Calculated properties

r²SCAN gives SrGa2 in P6/mmm (-3% uniaxial strain along [1-100]) a DOS near EF (about ±0.2 eV) of 0.374 states/eV per atom, a ⟨vF⟩ of 6.220 10⁵ m/s and a stress along the uniaxial loading direction (positive for tension) of -4.096 GPa.
PET-OMat-S (machine-learned potential) gives the Sr-Zr-Ni compound SrZrNi₁₀ in P6/mmm a volume per atom of 13.5 Å^3/atom.
GGA-PBE gives Co₃GeSi₂Ti₃ in P6̄2m (under an applied pressure of 12 GPa) a volume per atom of 12.5 Å^3/atom.
SevenNet-0 (machine-learned potential) predicts that SnGeSi10 in Cm has an arithmetic mean of the Voigt and Reuss shear moduli of 38.19 GPa, a VRH Young's modulus of 98.61 GPa, a ν_VRH of 0.291, an empirical-model Hv of 5.767 GPa, a polycrystalline longitudinal sound velocity of 6.533 km/s and a transverse sound velocity vt of the polycrystalline aggregate of 3.547 km/s.
PBE+D3(BJ) predicts that AlN₂P in P6̄m2 has a volume per atom of 12.2 Å^3/atom.
PBEsol+U gives ordered BaZr₀.₅Ti₀.₅O₃ in I4mm (fixed Pb₂ZrTiO₆ cell) a computed Eg^dir of 2.537 eV.
revTPSS gives Ta₂W₃N₅ (tantalum tungsten nitride) in Cm (+3% biaxial strain parallel to (010), zero out-of-plane strain) a DOS near EF (about ±0.2 eV) of 0.461 states/eV per atom.
GFN1-xTB (tight binding) predicts that CSi₁₃ in R3 has a lowest optical phonon frequency at Γ (imaginary shown as negative) of 139.6 cm⁻¹.
RPBE predicts that a 2D slab of zirconium(IV) selenide has a computed Eg^dir of 1.153 eV.
GGA-PBE predicts that Na₂SrSnO₄ (sodium strontium tin oxide) in P6̄m2 (+1.6% axial strain in the [0001] direction) has a mean ε_trans of -0.268 %.
GGA-PBEsol predicts that GeSi4C4Sn in P3m1 (+2% biaxial strain in the (10-10) plane, other dimensions held) has a DOS near EF (about ±0.2 eV) of 0.205 states/eV per atom, a strain-induced change in total energy of 11.61 meV/atom and an average of the two in-plane principal stresses (tension taken as positive) of 6.800 GPa.
LAK predicts that a 2D slab of ordered W₀.₅Mo₀.₅S₂ (+2% uniaxial strain along the shortest lattice vector) has an IP of 6.05 eV.